Calculated properties

Crystal & Space group & Functional & G [GPa] & Modulus of elasticity in tension [GPa] \\
\hline
SrCa6Pd3O12 & P2/c & r²SCAN & 56 & 146 \\